- amorphous In-Ga-Zn oxide (In:Ga:Zn = 2:3:1), In atom (bonded to 6 O at 2.12 to 2.30 Å), defect-free, quenched sample 6: HSE06 on r²SCAN geometries (remark: such values missed their lab check, which had only other elements; a learned potential made the glass) QCC C_Q for In-115 165 MHz
- a-In–Ga–Zn–O with cation ratio In:Ga:Zn = 1:2:1, In atom (bonded to 5 O and 1 H; to 5 O without the defect; 2.00 Å from the defect) at an O vacancy holding one H (charge +1; as H on metal; the missing O was bonded to 1 In and 2 Ga; nearest metals Ga at 1.9 Å, In at 2.1 Å, Ga at 2.4 Å, Zn at 2.8 Å and In at 3.6 Å): r2SCAN (remark: such values missed their lab check, which had only other elements; a learned potential made the glass) QCC C_Q for In-115 -315 MHz, electric-field-gradient (EFG) asymmetry η 0.55
- amorphous In-Zn-O with In:Zn = 1:3, In atom (bonded to 6 O; 3.90 Å from the defect) at interstitial H (charge -1; as H on metal; nearest metals Zn at 1.7 Å, In at 1.9 Å, Zn at 2.2 Å, In at 2.5 Å and Zn at 2.9 Å): LAK on r²SCAN geometries (remark: such values missed their lab check, which had only other elements; a learned potential made the glass; usually not the lowest form at this charge) QCC C_Q for In-115 -212 MHz
- amorphous In-Zn oxide (In:Zn = 5:1), In atom (bonded to 6 O at 2.11 to 2.38 Å), defect-free, quenched sample 5: r2SCAN (remark: such values missed their lab check, which had only other elements; a learned potential made the glass) QCC C_Q for In-115 159 MHz, electric-field-gradient (EFG) asymmetry η 0.28
- amorphous In-Ga-O with In:Ga = 1:1, In atom (bonded to 6 O at 2.01 to 2.56 Å), pristine, quenched model 7: HSE06 on r²SCAN geometries (remark: such values missed their lab check, which had only other elements; a learned potential made the glass) QCC C_Q for In-115 -529 MHz
- amorphous In-Zn-O with In:Zn = 2:1, In atom (bonded to 6 O; 3.61 Å from the defect) at an O vacancy holding one H (charge +1; as H on metal; the missing O was bonded to 3 In and 1 Zn; nearest metals In at 2.1 Å, Zn at 2.4 Å, In at 2.6 Å, In at 2.7 Å and In at 3.0 Å): r2SCAN (remark: such values missed their lab check, which had only other elements; a learned potential made the glass; includes a lasting rearrangement of the glass) QCC C_Q for In-115 -182 MHz, electric-field-gradient (EFG) asymmetry η 0.21
- amorphous In-Ga-O with In:Ga = 2:1, In atom (bonded to 6 O; 2.59 Å from the defect) at an O vacancy holding two H (charge +2; as one H on metal and a hydroxyl; the missing O was bonded to 4 In; nearest metals In at 2.1 Å, In at 2.2 Å, In at 2.5 Å, In at 2.6 Å and Ga at 3.6 Å): r2SCAN (remark: such values missed their lab check, which had only other elements; a learned potential made the glass) QCC C_Q for In-115 -245 MHz, electric-field-gradient (EFG) asymmetry η 0.71
- a-In–Ga–Zn–O with cation ratio In:Ga:Zn = 3:1:1, In atom (bonded to 5 O; 3.46 Å from the defect) at interstitial H (charge -1; as H on metal; nearest metals In at 1.8 Å, In at 2.3 Å, In at 2.7 Å, In at 3.0 Å and Ga at 3.2 Å): HSE06 on r²SCAN geometries (remark: such values missed their lab check, which had only other elements; a learned potential made the glass; usually not the lowest form at this charge) QCC C_Q for In-115 -353 MHz